* ScVGe<sub>4</sub> [F222]: LDA (remark: doubtful: it includes the strain energy of another functional's geometry) energy of formation -0.35 eV per atom
* ordered CdTe<sub>0.125</sub>Se<sub>0.875</sub> [P3m1]: GGA-PBEsol energy of formation -0.53 eV per atom
* WGeSi [Cmcm]: GGA-PBE energy of formation -0.10 eV per atom
* GaVSe<sub>4</sub> [I-4]: GGA-PBEsol energy of formation -0.40 eV per atom
* Ti<sub>2</sub>Zn<sub>5</sub>Rh [I4/mmm]: PET-OMAD-S (machine-learned potential) energy of formation -0.27 eV per atom
* BaMg<sub>2</sub> [P6<sub>3</sub>/mmc]: AM05 (remark: doubtful: it includes the strain energy of another functional's geometry) energy of formation -0.13 eV per atom [lab value: formation enthalpy -6.4 kJ/mol (MgZn2 type (C14), 298 K)]
* MnInV<sub>2</sub>O<sub>8</sub> [C2/m]: GGA-PBEsol (remark: doubtful: it includes the strain energy of another functional's geometry) energy of formation -2.09 eV per atom
* FeNiSi [Cmcm]: GGA-PBE (remark: not the ground state; doubtful: it includes the strain energy of another functional's geometry) energy of formation -0.28 eV per atom
* TaNb2Co8Al [Cm]: GGA-PBE energy of formation -0.27 eV per atom
* SnO2 [P42/nmc]: RPBE (remark: doubtful: it includes the strain energy of another functional's geometry) energy of formation -1.32 eV per atom [lab value: SnO2 (rutile, P42/mnm): formation enthalpy -138.8 kcal/mol]
* ordered In<sub>0.5</sub>Al<sub>0.5</sub>N [Pna2<sub>1</sub>]: LDA (remark: doubtful: it includes the strain energy of another functional's geometry) energy of formation -1.12 eV per atom
* Mg3CdZn2O6 [P3m1]: LAK energy of formation -2.27 eV per atom